Calculated properties

Q: What does r2SCAN + SOC give for SrSnWO6 (P-31c)?
A: The valence-band spin splitting is 0.00 meV, the coefficient α of the SOC-induced valence-band spin splitting is 0.00 eV Å, the conduction band spin-splitting energy is 0.00 meV and the spin-splitting strength α in the conduction band is 0.00 eV Å.

Q: What does DFT (r2SCAN) give for Y3AsS2 (P-3m1)?
A: The volume is 22.3 Å^3/atom.

Task: estimate the DFT (r2SCAN) result for Ba₈GaSn₂ (C2/m).
Answer: magnetic moment per atom 0.00 μB/atom

Task: estimate the r2SCAN+rVV10 result for Zr2TaSe6 (C2/m).
Answer: shear modulus 19.4 GPa, Young's modulus of elasticity 49.4 GPa, Poisson ratio 0.27, D_calc 6.21 g/cc, bulk modulus 30.4 GPa and universal anisotropic index 7.4

Task: estimate the r2SCAN + SOC result for Ta2Rh2InSb (I-42d).
Answer: valence-band spin splitting 0.00 meV, coefficient α of the SOC-induced valence-band spin splitting 0.07 eV Å, conduction band spin-splitting energy 0.00 meV and spin-splitting strength α in the conduction band 0.10 eV Å

Q: What does r2SCAN+U give for BaFe12O19 (P63/mmc)?
A: The mean Bader effective charge Q_B of Ba is 1.61 e, the mean Bader effective charge Q_B of Fe is 1.89 e and the mean Bader effective charge Q_B of O is -1.28 e.

Task: estimate the DFT (r2SCAN) result for Ti₂Bi₃Sb (Fmm2).
Answer: bulk elastic modulus 76 GPa

Q: What does DFT (r2SCAN) give for Sc₄CuAu₂Zn (R3̄m) (remark: metallic, and in good metals electrons carry most of the heat)?
A: The B/G ratio is 2.33, the longitudinal sound velocity is 4.55 km s⁻¹, the transverse sound velocity is 2.38 km s⁻¹, the average elastic wave velocity v_m is 2.66 km s⁻¹, the θ_Debye is 299 K and the minimum lattice thermal conductivity is 0.74 W m-1 K-1.